DFT results

* K2BiRuO6 (Fm-3m, cubic): WC DOS near E_F (about ±0.2 eV) 0.529 states/eV per atom, spin polarization near the Fermi level 70.77 %, highest spin magnetic moment among all atomic sites 0.478 μB
* Li2NaZnF6 (Fm-3m, cubic): WC (remark: doubtful: the average over energy may be far from the value at the Fermi level itself, and can even change the other way) DOS near E_F (about ±0.2 eV) 0.826 states/eV per atom
* SrAuCuGe2 (I-4m2, tetragonal), (001) in-plane biaxial strain of +2.25%, no out-of-plane cell relaxation: GGA-PBEsol DOS near E_F (about ±0.2 eV) 0.325 states/eV per atom, E_strain 10.19 meV/atom, mean in-plane stress σ_∥ (positive = tensile) 3.552 GPa
* Mg2PdAg (Fm-3m, cubic): HSE DOS near E_F (about ±0.2 eV) 0.279 states/eV per atom, mean Fermi velocity ⟨v_F⟩ 12.88 10⁵ m/s
* Ba2Au4ZnGaIn2 (C222): SOGGA DOS near E_F (about ±0.2 eV) 0.542 states/eV per atom
* BaRu2C2 (I4/mmm, tetragonal): BLYP DOS near E_F (about ±0.2 eV) 0.477 states/eV per atom
* Sc2AlSi2 (P4/mbm, tetragonal): r²SCAN+rVV10 (remark: doubtful) DOS near E_F (about ±0.2 eV) 0.298 states/eV per atom
* Hf2BTe (R-3m, rhombohedral): GGA-PBEsol DOS near E_F (about ±0.2 eV) 0.419 states/eV per atom, mean Fermi velocity ⟨v_F⟩ 5.216 10⁵ m/s, G_VRH 85.75 GPa, E_Hill 210.7 GPa, elastic stiffness constant C11 239.2 GPa, elastic stiffness constant C12 63.06 GPa
* ZrCo3Al2 (P4/mmm): rVV10 DOS near E_F (about ±0.2 eV) 0.584 states/eV per atom
* MgHf3C (Pm-3m): HSE DOS near E_F (about ±0.2 eV) 0.341 states/eV per atom
* Rh2Cu3 (I4/mmm): r²SCAN DOS near E_F (about ±0.2 eV) 0.856 states/eV per atom, spin polarization near the Fermi level -45.98 %, highest spin magnetic moment among all atomic sites 0.768 μB
* Au3GaBi2 (I4/mmm, tetragonal): HSE DOS near E_F (about ±0.2 eV) 0.366 states/eV per atom, elastic stiffness constant C11 79.93 GPa, elastic stiffness constant C12 80.07 GPa, elastic stiffness constant C13 43.88 GPa, elastic stiffness constant C33 148.2 GPa, elastic stiffness constant C44 -5.73 GPa
* ScInBiO2 (I4mm), +2.4% biaxial strain in the (001) plane, other dimensions held: vdW-DF DOS near E_F (about ±0.2 eV) 0.245 states/eV per atom
* Y3Fe2Cd (P4/mmm), on the lattice of Y3Fe2Zn: r²SCAN (remark: doubtful: it relaxed to a cell whose proportions differ from the given one's by over 8%) DOS near E_F (about ±0.2 eV) 0.869 states/eV per atom, spin polarization near the Fermi level -13.95 %, highest spin magnetic moment among all atomic sites 2.722 μB
* La2Ni3Sn (P-6m2): LDA DOS near E_F (about ±0.2 eV) 0.735 states/eV per atom
* CaAg5 (F-43m, cubic): GGA-PBEsol DOS near E_F (about ±0.2 eV) 0.443 states/eV per atom, G_VRH 24.90 GPa, E_Hill 68.05 GPa, elastic stiffness constant C11 110.2 GPa, elastic stiffness constant C12 72.36 GPa, elastic stiffness constant C44 29.91 GPa